{"compound": "LaPtAuAl2", "space_group": "#129", "system": "(100) face, 6.6 Å slab", "method": "GAM", "density of states N(E) averaged over approximately E_F ± 0.2 eV [states/eV per atom]": 0.855}
{"compound": "CoCuSn4", "space_group": "#123", "method": "HSE", "density of states N(E) averaged over approximately E_F ± 0.2 eV [states/eV per atom]": 0.310}
{"compound": "ZrTi2Mn", "space_group": "#123", "method": "HSE", "density of states N(E) averaged over approximately E_F ± 0.2 eV [states/eV per atom]": 0.758, "average electron speed at the Fermi level [10⁵ m/s]": 3.145}
{"compound": "Ti3Co2Al", "space_group": "P4/mmm", "method": "GGA-PBEsol", "density of states N(E) averaged over approximately E_F ± 0.2 eV [states/eV per atom]": 1.000, "spin polarization near the Fermi level [%]": 9.78, "largest local magnetic moment (spin contribution) [μB]": 0.225}
{"compound": "PtPd2Al", "space_group": "#140", "system": "(101) face, 4.4 Å slab", "method": "GGA-PBEsol", "density of states N(E) averaged over approximately E_F ± 0.2 eV [states/eV per atom]": 0.967}
{"compound": "Ti3Nb3GeSi2", "space_group": "#189", "system": "(10-10) face, 5.9 Å slab", "method": "r²SCAN+D3(BJ)", "density of states N(E) averaged over approximately E_F ± 0.2 eV [states/eV per atom]": 1.150}
{"compound": "Sc4RuAg3", "space_group": "P4/mmm", "system": "(110) surface, 9.2 Å film", "method": "GGA-PBEsol", "density of states N(E) averaged over approximately E_F ± 0.2 eV [states/eV per atom]": 0.902}
{"compound": "SrAu3Sn3", "space_group": "#59", "system": "(001) face, 9.5 Å slab", "method": "HSEsol", "remark": "doubtful", "density of states N(E) averaged over approximately E_F ± 0.2 eV [states/eV per atom]": 0.269}
{"compound": "BaCaSb", "space_group": "#129", "system": "(100) face, 4.9 Å slab", "method": "r²SCAN+D3(BJ)+SOC", "density of states N(E) averaged over approximately E_F ± 0.2 eV [states/eV per atom]": 1.402}
{"compound": "CrRu2", "space_group": "Pnma", "system": "(010) surface, 4.0 Å film", "method": "r²SCAN", "remark": "doubtful", "density of states N(E) averaged over approximately E_F ± 0.2 eV [states/eV per atom]": 1.157, "spin polarization near the Fermi level [%]": -0.94, "largest local magnetic moment (spin contribution) [μB]": 3.306}
{"compound": "HgBiAs", "space_group": "#156", "method": "GGA-PBEsol", "density of states N(E) averaged over approximately E_F ± 0.2 eV [states/eV per atom]": 0.337, "average electron speed at the Fermi level [10⁵ m/s]": 8.101, "G_Hill [GPa]": 16.24, "polycrystalline Young's modulus (Hill) [GPa]": 42.58, "C11 [GPa]": 71.91, "C12 [GPa]": 20.01}
{"compound": "HfRuCoAl", "space_group": "#216", "system": "(110) face, 4.3 Å slab", "method": "GGA-PBEsol", "remark": "doubtful", "density of states N(E) averaged over approximately E_F ± 0.2 eV [states/eV per atom]": 0.996}